{"compound": "stannite-type CuGaSe4Zn2", "system": "electrons in the conduction band", "method": "r2SCAN + SOC", "thermoelectric power at 600 K and a carrier density of 1e+18 cm⁻³ [μV K⁻¹]": -306, "thermoelectric power at 600 K and a carrier density of 1e+19 cm⁻³ [μV K⁻¹]": -134, "thermoelectric power at 600 K and a carrier density of 1e+20 cm⁻³ [μV K⁻¹]": -44}
{"compound": "magnesium sulfide (MgS2)", "space_group": "Pa-3", "system": "electrons in the conduction band", "method": "r2SCAN + SOC", "thermoelectric power at 600 K and a carrier density of 1e+18 cm⁻³ [μV K⁻¹]": -756, "thermoelectric power at 600 K and a carrier density of 1e+19 cm⁻³ [μV K⁻¹]": -557, "thermoelectric power at 600 K and a carrier density of 1e+20 cm⁻³ [μV K⁻¹]": -360, "thermoelectric power at 600 K and a carrier density of 1e+21 cm⁻³ [μV K⁻¹]": -172}
{"compound": "SrYAgS3", "space_group": "C2/m", "system": "holes", "method": "r2SCAN + SOC", "thermoelectric power at 600 K and a carrier density of 1e+18 cm⁻³ [μV K⁻¹]": 580, "thermoelectric power at 600 K and a carrier density of 1e+19 cm⁻³ [μV K⁻¹]": 382, "thermoelectric power at 600 K and a carrier density of 1e+20 cm⁻³ [μV K⁻¹]": 186, "thermoelectric power at 600 K and a carrier density of 1e+21 cm⁻³ [μV K⁻¹]": 24}
{"compound": "barium bismuth magnesium oxide (Ba3Bi2MgO9)", "space_group": "P-3m1", "system": "p-type transport", "method": "r2SCAN + SOC", "remark": "The undoped crystal's own electrons and holes change the coefficient by 10 μV/K or more up to 10²¹ per cm³ at 300 K, up to 10²¹ at 600 K and up to 10²¹ at 900 K, and the second set's often at heavier doping and lower temperature too. Those values, of which some even have their sign reversed, hang on the overlap, and on giving electrons and holes the same relaxation time. r2SCAN can close a real gap. HSE06 gives these bands a gap of 0.74 eV", "thermoelectric power at 600 K and a carrier density of 1e+18 cm⁻³ [μV K⁻¹]": -40, "thermoelectric power at 600 K and a carrier density of 1e+19 cm⁻³ [μV K⁻¹]": -34, "thermoelectric power at 600 K and a carrier density of 1e+20 cm⁻³ [μV K⁻¹]": 25, "thermoelectric power at 600 K and a carrier density of 1e+21 cm⁻³ [μV K⁻¹]": 169}